## the reaction cyclo[C(CHC)CHCCHCHCH]* → cyclo[C(CHC)CCCHCHCH]* + H* on Ru(10-11)
harmonic transition-state theory on RPBE//rev-vdW-DF2 results
log10(k<sub>f</sub>/s⁻¹) at 200 °C: 7.3
log10(k<sub>f</sub>/s⁻¹) at 300 °C: 8.4
log10(k<sub>f</sub>/s⁻¹) at 400 °C: 9.1
log10 k<sub>b</sub> (s⁻¹ per site, unit coverages) at 300 °C: 5.9

## missing O atom near the interface of an Al<sub>2</sub>O<sub>3</sub> film on Si(001), Al<sub>2</sub>O<sub>3</sub>/Si(001) interface 1 (upper Si face), 5.4 Å into the a-Al<sub>2</sub>O<sub>3</sub>, site coordinated by 4 Al
HISS results
remark: one site in one model; one charge is only metastable; not converged with the cell's size; a lower structure may be missing; the same calculation in HSE06 missed its lab check
ε(+2/+1) − E<sub>VBM</sub>, Si: 2.48 eV
ε(+2/0) − E<sub>VBM</sub>, Si: 1.86 eV

## gas-phase dissociative ionization e⁻ + MoO(acac) → MoO + acac⁺ (rearranged) + 2 e⁻, acac: acetylacetonato
PBE0-D3(BJ)//ωB97X-D3(BJ) results
remark: not checked against measurements; a ground state's spin is unsure
0 K thermochemical limit for the reaction: 13.36 eV

## amorphous InGaZnO<sub>4</sub> surface at a coverage of 6.9 OH per nm², Si atom (bonded to 3 H and N, and to O of the surface) of intact adsorbed trisilylamine, adsorbed at a surface density of 0.86 × 10¹⁴ per cm²
HSE06 ΔSCF on r2SCAN+rVV10 geometries results
remark: not checked against measurements; one small patch, and a learned potential made the glass; the surface is metastable, as it has a lower form; at best metastable, as a reacted form is lower
chemical shift of the silicon 2p3/2 binding energy relative to silicon bound to 3 H and N in SiH<sub>3</sub>(NSi<sub>2</sub>H<sub>6</sub>) vapour: -1.30 eV

## isolated Cs⁰–La⁰ atom pair, lowest-energy state found, with respect to the isolated atoms
scalar-relativistic LDA results
remark: not checked against measurements
energy relative to the separated atoms at R = 0.35 Å: 10849.1 eV
energy relative to the separated atoms at R = 0.4 Å: 7470.5 eV
energy relative to the separated atoms at R = 0.45 Å: 5328.5 eV
energy relative to the separated atoms at R = 0.5 Å: 3801.4 eV
energy relative to the separated atoms at R = 0.6 Å: 2074.0 eV
energy relative to the separated atoms at R = 0.7 Å: 1259.3 eV

## MgCp2 adsorbed on a free monolayer of WSe2, associative (non-dissociative) adsorption at 0.66 nm⁻²
r2SCAN+rVV10 results
surface distortion energy: 0.00 eV
deformation energy of the adsorbate: 0.00 eV
interaction energy of adsorbate and substrate frozen in their adsorbed geometries: -0.51 eV
ΔE<sub>c</sub>,nl on adsorption (nonlocal dispersion term): -0.35 eV

## gas-phase reaction Nb(NEt2)5 → NbH(NEt2)4 + EtN=CHMe
ωB97M(2)//PBE0-D3(BJ) results
remark: not checked against measurements
ΔH‡_298K for a single step: 140.2 kJ/mol

## the reaction Al(C2H5)2Cl* → Al(C2H5)Cl* + C2H5* on Al-terminated γ-TiAl(110)
rev-vdW-DF2 results
remark: this method missed its lab check
activation energy (E<sub>a</sub>) relative to the adsorbed reactant state: 0.07 eV
energy of the activated complex relative to the reactant in the gas phase: -1.42 eV

## the Si-terminated fluorite NiSi2(111) / 8 O atoms per nm² / Si-terminated fluorite NiSi2(111) junction, listed from the bottom up, close-packed rows parallel, the two leads twinned
RPBE results
remark: the same calculation in r2SCAN missed its lab check; an idealized interface; the parted faces rebuild
smallest work of separation among the possible fracture planes: 1.04 J m⁻²

## periodic (110) heterostructure of rutile-structured TiO<sub>2</sub> and ZrO<sub>2</sub>, layers alternately 1 and 1 cation planes thick, stress-free, Pc space group
r2SCAN+rVV10 results
remark: not checked against measurements
average distance from Ti to its bonded neighbors: 1.940 Å
smallest nearest-neighbor distance around Ti: 1.801 Å
effective number of nearest neighbors around Ti: 4.9
maximum atomic displacement of Ti relative to its ideal position: 0.26 Å
average distance from Zr to its bonded neighbors: 2.075 Å
smallest nearest-neighbor distance around Zr: 2.054 Å

## interstitial H in amorphous In-Zn-O with an In/Zn atomic ratio of 5/1, 174-atom model no. 1
DD-PBE0 + transition-state theory with r2SCAN prefactors results
remark: a learned potential made the glass; the activation energy is too high, to judge by measurements
activation energy of diffusion for the defect in the +1 charge state, 100–400 °C: 1.09 eV
log D<sub>0</sub> (base 10, D<sub>0</sub> in cm²/s) from the Arrhenius relation D = D<sub>0</sub> exp(-E<sub>a</sub>/kT), q = +1, 100 to 400 °C: -2.4

## adsorbate-free Mo(110) against non-crystalline Si<sub>3</sub>N<sub>4</sub> with 4.3 NH<sub>2</sub> and 4.3 NH per square nanometre, initial uptake of Mo(CO)6 after the inhibitor butanal (100 Pa; a layer with a one-molecule gap in each cell wherever it stays), precursor supplied at 10 Pa
transition-state theory on r2SCAN+rVV10 (no better than guessing on published processes) results
remark: this method missed its lab check on sticking probabilities; first steps on ideal surfaces, not a film's selectivity; one patch of a glass that a learned potential made; the slab has a lower form; this approach missed its lab check on selectivity
log10 of the Mo(110)/Si<sub>3</sub>N<sub>4</sub> uptake rate ratio at 150 °C: -10.5
log10 of the Mo(110)/Si<sub>3</sub>N<sub>4</sub> uptake rate ratio at 250 °C: -9.2
log10 of the Mo(110)/Si<sub>3</sub>N<sub>4</sub> uptake rate ratio at 350 °C: -8.2